BaSrTi₂OSe₂F₂ (I4mm, #107) by r2SCAN => states at the Fermi level per eV per atom of its element (Ba 5d) 0.046, states at the Fermi level per eV per atom of its element (Sr 4d) 0.026, states at the Fermi level per eV per atom of its element (Ti 3d) 0.72, states at the Fermi level per eV per atom of its element (O 2p) 0.072, states at the Fermi level per eV per atom of its element (Se 4p) 0.014, states at the Fermi level per eV per atom of its element (F 2p) 0.002
HfZr2Rh (P4/mmm) by r2SCAN => electrons per atom (filled shells, Hf 5d) 3.1, band centre from the Fermi level (filled shells, Hf 5d) -1.23 eV, electrons per atom (filled shells, Zr 4d) 3.0, band centre from the Fermi level (filled shells, Zr 4d) -1.91 eV, electrons per atom (filled shells, Rh 4d) 8.3, band centre from the Fermi level (filled shells, Rh 4d) -2.96 eV
zirconium tantalum phosphide ZrTa₂P (Cmcm, #63) by r2SCAN => quadrupole coupling size (Ta) 1120 MHz, highest NQR line (Ta) 222 MHz, field gradient Vzz (P) 0.97 ×10²¹ V/m², field gradient's asymmetry (P) 0.80
LaPt3Al2 (Cmcm) by r2SCAN => permittivity at 633 nm (ε1) -3.6, permittivity at 633 nm (ε2) 17
intermetallic La₂Rh₂Al (Cmce, #64) by r2SCAN => interband ε2 (3 eV) 15, interband ε2 (5 eV) 7.1
V3Si2 (P4/mbm) by r2SCAN => mean interband ε2 from 800 to 2500 nm 38
intermetallic LaMg₆In₆ (Immm, #71) by r2SCAN => elastic constant (C44) 28.6 GPa, elastic constant (C55) 25.4 GPa, elastic constant (C66) 27.3 GPa
NaTl2PuI6 (R3) by r²SCAN+rVV10 shifted to the HSE06 gap => onset of direct absorption at 1 per μm 3.02 eV, theoretical onset above band gap 0.28 eV, onset of direct absorption at 10 per μm 4.95 eV, direct absorption at 589 nm 0.00 per μm, efficiency of an ideal solar cell 0.5 μm thick by direct absorption 2.5 %